At the MS0 level, CuSbF6 [P3m1] (remark: doubtful: it includes the strain energy of another functional's geometry) shows a ΔHf of -1.96 eV/atom.

According to GGA-PBEsol, Ru3Co3Ni2 intermetallic [Immm] has a bulk modulus K of 272 GPa.